a 4-atom Co cluster on bare Si(100), with buckled dimers (p(2×2)), lowest form found, unreacted with the surface by rev-vdW-DF2 (remark: the same calculation in r2SCAN+rVV10 missed its lab check; an atom lies within the surface; rests on an intact structure that is metastable against reacting with the surface; its magnetic state differs between methods; the flat form isn't level) → binding energy per atom relative to isolated adatoms (positive = bound) 0.24 eV, energy required to detach a single atom from the cluster onto the bare surface as an isolated adatom 1.14 eV, formation energy per metal atom (reference: bulk metal) 0.59 eV, mean adsorption energy per atom relative to free atoms (positive = exothermic) 4.58 eV, splitting energy into 2-atom + 2-atom adsorbed clusters 1.28 eV
dissociative ionization of gaseous HO2 into O2 + H⁺ + 2 e⁻ by electron impact, parent molecule: hydroperoxyl radical by CCSD(T)//ωB97X-D3(BJ) (remark: not checked against measurements) → thermochemical threshold at 0 K 15.65 eV
La4As3 [I-43d], crystal structure from r2SCAN by r2SCAN meta-GGA (remark: without dispersion, so weakly bound layers or chains may lie too far apart) → ρ₀ × λ, isotropic constant electron mean free path 22.9 ×10⁻¹⁶ Ω m²
MoF6 adsorbed on bare Ti(0001), coverage 0.84 per nm², intact by r²SCAN+rVV10 (remark: this method missed its lab check; the slab's magnetism is unchecked; the slab's magnetism is probably much exaggerated; at best metastable, as a reacted form is lower in r2SCAN+rVV10; a bond of the surface opens) → adsorbate binding energy E_b (more negative = stronger binding) -5.05 eV
a-In-Zn-O (cation ratio In:Zn = 1:3), O atom (bonded to 1 In and 3 Zn; 3.16 Å from the defect) at an O vacancy holding one H (charge -1; as H on metal; the missing O was bonded to 1 In and 3 Zn; nearest metals Zn at 1.5 Å, Zn at 1.7 Å, Zn at 1.8 Å, Zn at 2.6 Å and Zn at 2.9 Å) by LAK on r²SCAN geometries (remark: such values missed their lab check; a learned potential made the glass; metals trap two of the electrons, and in HSE06 such forms are almost never as stable as charge +1) → ¹⁷O quadrupolar coupling constant C_Q -0.95 MHz
gas-phase dissociation BMe3(AsH3)⁻ (in loosely held pieces) → BMe2(AsH3) + CH3⁻ by ωB97M-V//ωB97X-D3(BJ) (remark: not checked against measurements) → ΔE_diss(0 K) 4.28 eV
gaseous ZrH2Cl⁺, cation of: chlorodihydridozirconium by ωB97M-V//ωB97X-D3(BJ) → spin degeneracy of the electronic ground state 1
wurtzite GaN with Lu on 16.7% of the cation sites, (0001) film at -1% biaxial strain, one quasi-random Ga40Lu8N48 cell by GGA-PBEsol (remark: not checked against measurements) → √(C_33^D/ρ) 6.63 km s⁻¹
gas-phase reaction Al(iPr-amd)Cl2 → AlCl2 + iPr-amd, iPr-amd: N,N'-diisopropylacetamidinate by a collision-limit estimate on CCSD(T)//PBE0-D3(BJ) with Lindemann falloff (remark: not checked against measurements) → log10 of the upper-bound first-order rate constant (s⁻¹) at 300 °C under 100 Pa of N2 -27.8
a-Ga-Zn-O (cation ratio Ga:Zn = 1:5), Ga atom (neighbours O at 1.78, 1.89, 1.89 and 1.90 Å; nearest metal Zn at 2.79 Å; 4.5 Å from the defect) at an O vacancy holding one H (charge 0; as H on metal; the missing O was bonded to 5 Zn; nearest metals Zn at 2.0 Å, Zn at 2.2 Å, Zn at 2.2 Å, Zn at 2.4 Å and Zn at 2.4 Å) by r2SCAN meta-GGA (remark: a learned potential made the glass; it may ionize in a larger cell; this form is never the stable one in HSE06) → l = 0 component of the spin population in the atom's PAW augmentation sphere 0.008 electrons, p spin population ρ_p inside the atom's PAW sphere 0.007 electrons, local d spin magnetization in the PAW sphere 0.000 electrons
amorphous InGaZnO4 (cooled at 270 K/ps), O atom (neighbours Zn at 1.84 Å (which has 3 O), Zn at 1.94 Å (5 O), In at 2.03 Å (6 O)), defect-free, quenched sample 3, 1 eV broadening, energy scale calibrated to ZnO's measured peak by r²SCAN with half a core hole (remark: not checked against measurements; a learned potential made the glass) → O K-edge absorption cross section at the 1st of 3 peaks 0.95 Mb, oxygen K-edge photoabsorption cross section at peak 2 of 3 0.78 Mb, O K-edge NEXAFS cross section at the 3rd of 3 maxima 0.97 Mb
bare MgO(100) surface, reaction Mg* + 2 Htfac(g) → Mg vacancy holding 2 H + Mg(tfac)2(g) (tfac = trifluoroacetylacetonate) at a top Mg atom (originally bonded to 5 O), simulation cell with a 1.41 nm² cross-section parallel to the surface by ωB97M-V//r²SCAN+rVV10 (remark: r2SCAN+rVV10 missed its lab check on which materials etch) → overall reaction energy per removed atom -0.25 eV
wurtzite GaN co-doped with Mg (8.33% of cation sites) and Ti (8.33% of cation sites), stress-free, one Ga40Mg4Ti4N48 SQS, homogeneous ferroelectric reversal along the path through the layered-hexagonal nonpolar reference by HSE06 on r²SCAN+rVV10 geometries → calculated bandgap (at the transition state) 2.72 eV
Zn(0001) by RPBE → work function 3.68 eV
silicon–carbon bond cleavage by the F⁻ ion in water for SiC or SiCO modeled as the cluster Si(OH)3-CH2SiH3, 1 further explicit water, etchant at 1 mol/L, associative path by r²SCAN-D4/SMD//B3LYP-D4 (remark: this method missed its lab check; the change with temperature is unreliable; B3LYP-D4 and ωB97M-V disagree, so the saddle may be misplaced; with so few waters the separated reactants lie too high, so the etchant seems too reactive) → log10 of the per-bond transition state theory rate in s⁻¹ at 80 °C in 1 M etchant -2.3
wurtzite ZnO co-doped with Li (16.7% of cation sites) and Sc (16.7% of cation sites), fully relaxed, single Zn32Li8Sc8O48 SQS by DFT-LDA (remark: the same calculation in r2SCAN+rVV10 missed its lab check) → ion-clamped dielectric constant perpendicular to c 4.30, electronic dielectric constant along [0001] 4.39
YRh3C [Pm-3m], crystal structure from r2SCAN by LAK → areal ballistic conductance for transport normal to the (001) plane 0.118 ×10¹⁵ S/m², areal ballistic conductance for transport normal to the (110) plane 0.103 ×10¹⁵ S/m², areal ballistic conductance for transport normal to the (111) plane 0.104 ×10¹⁵ S/m²
wurtzite GaN co-doped with Mg (8.33% of cation sites) and Zr (8.33% of cation sites), fully relaxed, single Ga40Mg4Zr4N48 SQS by r²SCAN+rVV10 → average QTAIM atomic charge of Ga 1.65 e, average QTAIM atomic charge of Mg 1.70 e, average QTAIM atomic charge of Zr 2.30 e, average QTAIM atomic charge of N -1.71 e
alpha-quartz SiO2 [P3221], C on O's site next to Sn on Si's site, charge -1, spin 1/2, about C1 symmetry, nucleus: Si with 3 O at 1.62 to 1.65 Å and 1 C at 1.78 Å, 1.78 Å from the atom with the most spin by HSE06 hybrid DFT (remark: the isotropic part lacks core polarization) → ²⁹Si HFC A_xx (principal value of smallest magnitude) 35.9 MHz, median-magnitude eigenvalue of A(²⁹Si) 43.2 MHz, largest-magnitude principal component of A(²⁹Si) 44.9 MHz
gas-phase dissociation BH(OiPr)⁺ → BH⁺ + OiPr by ωB97M-V//ωB97X-D3(BJ) (remark: not checked against measurements) → ΔE_diss(0 K) 8.97 eV
Nb dopant on the Ti sublattice at the (100)-plane 180° domain wall in tetragonal PbTiO3, a, b lattice-matched to SrTiO3, defect charge +1 e, position (0.5, 0.5, 0.5) in fractions of the non-polar parent unit cell, 1 defect/65 Å² of domain wall, wall constrained to stay flat while moving by PBEsol on r²SCAN+rVV10 geometries (remark: not checked against measurements; uncorrected for its images' field, which can attract the wall) → energy barrier for the domain wall to step through the defect in the easier direction 0.301 eV, domain-wall step barrier through the defect, harder direction 0.301 eV, maximum cumulative energy rise as the domain wall passes the defect, easier direction 0.344 eV, maximum cumulative energy rise as the domain wall passes the defect, harder direction 0.344 eV
amorphous indium gallium zinc oxide with an atomic ratio of In:Ga:Zn = 3:1:2, O atom (bonded to 2 In, 1 Ga and 1 Zn; 3.93 Å from the defect) at an O vacancy (charge 0; the missing O was bonded to 2 In, 1 Ga and 1 Zn; nearest metals Ga at 1.5 Å, In at 1.9 Å, Zn at 2.0 Å, In at 2.6 Å and Ga at 3.0 Å) by HSE06 on r²SCAN geometries (remark: such values missed their lab check; a learned potential made the glass) → ¹⁷O quadrupolar coupling constant C_Q 1.56 MHz
clean Si0.25Ge0.75(001)-2×1, band of the antisymmetric Si-Cl stretch of Cl bonded to Si (one mode per cell) at the reacting site after the step SiH2Cl2(g) → SiHCl2* + H* (at the two atoms of one dimer (bare Si and bare Si)), 2.5 nm² cell by rev-vdW-DF2 (remark: the product may have lower forms) → harmonic vibrational frequency 532 1/cm
dissociation of an isolated BCl3(OH2) molecule into BCl2(OH2) and Cl⁻ upon capture of a free electron by r²SCAN-D4//ωB97X-D3(BJ) (remark: not checked against measurements) → thermochemical threshold at 0 K 1.22 eV
β-Si3N4(0001) surface with 6.0 NH2 groups and 6.0 NH groups per nm², etch step (*N)2(*NH)SiCl + HF(g) → (*N)2(*NH)SiF + HCl(g) (HF replacing Cl), computational cell spanning 1.50 nm² in the surface plane by HSE06-D3(BJ)//r²SCAN+rVV10 (remark: r2SCAN+rVV10 missed its lab check on barriers) → E_act (adsorbed reactants → TS) 1.57 eV, barrier height relative to the separated reactants 1.09 eV, reverse barrier from the adsorbed products 1.90 eV
Hdmap adsorbed on Ni(111), Hdmap: 1-dimethylamino-2-propanol by detailed balance with unit sticking on r²SCAN+rVV10//rev-vdW-DF2 (remark: the same calculation in rev-vdW-DF2 missed its lab check on binding energies) → log10 k_des (s⁻¹) at 200 °C 4.1, log10 k_des (s⁻¹) at 300 °C 6.5, log10 k_des (s⁻¹) at 400 °C 8.1
surface-bound Nb(CH3)Cl2 on silicon-terminated NbSi2(10-12) by rev-vdW-DF2 (remark: the surface itself rearranges) → shortest adsorbate-to-substrate Nb–Si bond distance 2.60 Å, shortest bond from adsorbate Nb to surface Nb 2.95 Å, shortest adsorbate-to-substrate C–Nb bond distance 2.56 Å, shortest adsorbate-to-substrate H–Nb bond distance 2.26 Å, shortest adsorbate-to-substrate Cl–Nb bond distance 2.56 Å, d_Nb–C of the adsorbed species 2.25 Å
the reaction C2H5* → CH3CH* + H* on Al-terminated Al3Ti(110) by RPBE//rev-vdW-DF2 (remark: not checked against measurements) → surface reaction energy ΔE, each adsorbate in its own cell 0.58 eV
gas-phase reaction ZnMe(NHMe) → ZnHMe + HN=CH2 by PBE0-D3(BJ) → modulus of the imaginary harmonic frequency of the transition structure 595 1/cm, TS C-H bond distance (cleaving bond) 1.693 Å, TS Zn-N bond distance (cleaving bond) 2.078 Å, R_TS(Zn-H) for bond formation 1.660 Å
isolated slab with 6 metal-atom layers built from bulk P21/c HfO2 in the (-101) orientation, adsorbate-free by one-shot HSE06 on r²SCAN+rVV10 orbitals and geometries (remark: not checked against measurements; the k-mesh can miss a band edge) → electron affinity measured from the bulk E_C to the mean of the two surface vacuum levels 1.80 eV
reaction Al(acac)(CH3)2* → Al(CH3)2* + acac* on Ru(10-15), acac: acetylacetonate by r²SCAN+rVV10//rev-vdW-DF2 (remark: the same calculation in rev-vdW-DF2 missed its lab check; only an estimate, as no saddle converged; further bonds break past the saddle) → activation energy from the adsorbed reactant 0.32 eV, E_a,app (from the gas-phase reactant) -3.18 eV
anatase-phase TiO2 with 1 Ti replaced by Ta and 1 O replaced by N in a cell of 8 formula units, energetically preferred among the configurations studied, no residual stress, space group No. 8 (Cm), a ≤ b (ideal anatase host axes), monodomain at 0 K with strain held fixed by DFT-LDA (remark: the same calculation in r2SCAN+rVV10 missed its lab check) → average static dielectric constant 45.4, static k-value in the a direction 50.3, zero-frequency dielectric constant for E ∥ b 59.5, total (ionic + electronic) dielectric constant in the c direction 26.3